hybrid DFT (HSE06) predicts that RbHCl2 (R-3m, no. 166) has a calculated minimum direct energy gap of 6.55 eV and a calculated band gap with SOC of 6.54 eV.
DFT (r2SCAN) gives KNa3Pa4O12 (Im-3, no. 204) a calculated minimum direct energy gap of 3.63 eV and a calculated band gap with SOC of 2.84 eV.
hybrid DFT (HSE06) gives In2SnI2Cl2 (Immm, no. 71) a calculated minimum direct energy gap of 1.99 eV, a calculated band gap with SOC of 1.83 eV and a calculated spin-orbit-corrected direct band-gap energy of 1.92 eV.
hybrid DFT (HSE06) predicts that CaSO3 (P21/c, no. 14) has a calculated minimum direct energy gap of 6.56 eV and a calculated band gap with SOC of 6.45 eV.